Simulation summary

MACE-MPA-0 (machine-learned potential) predicts that Ti<sub>3</sub>N<sub>2</sub>O (space group C2/m) has a G<sub>VRH</sub> of 116.5 GPa, an E<sub>VRH</sub> of 296.4 GPa, a Hill-averaged Poisson ratio of 0.273, a polycrystalline longitudinal elastic wave velocity v<sub>l</sub> of 8.380 km s⁻¹, a polycrystalline shear wave velocity of 4.686 km s⁻¹ and a θ<sub>D</sub> from the mean sound velocity of 726.0 K.

GFN1-xTB (tight binding) gives GeSiC (space group Ima2) (pressure: 6 GPa) (remark: doubtful: it relaxed to a cell whose proportions differ from the given one's by over 8%) an atomic volume of 13.7 Å³ per atom.

optB88-vdW predicts that HfO3 (space group Cmcm) (-1% biaxial strain in the (010) plane) has an electron effective mass of 0.98 m₀.

TM gives PtCoO<sub>2</sub> (space group R-3m) a DOS near E<sub>F</sub> (about ±0.2 eV) of 0.148 states/eV per atom.

DFT (PBEsol) predicts that Ni3In (space group P63/mmc) (+3% biaxial strain in the (0001) plane) has an atomic volume of 13.0 Å³ per atom.

HSE06+D3(BJ) predicts that C<sub>31</sub>H<sub>16</sub>Br<sub>2</sub>N<sub>9</sub> (space group P-1) (pressure: 3 GPa) (remark: doubtful: the cell isn't fully relaxed) has a calculated bandgap energy of 0.23 eV.

SevenNet-0 (machine-learned potential) predicts that AgCu<sub>2</sub>GaTe<sub>4</sub> (space group I-42m) has an E<sub>f</sub> of -0.19 eV per atom.

AM05 predicts that La<sub>2</sub>Ru<sub>2</sub>CPb<sub>2</sub> (space group C2/m) (pressure: 1 GPa) has a DOS near E<sub>F</sub> (about ±0.2 eV) of 0.588 states/eV per atom.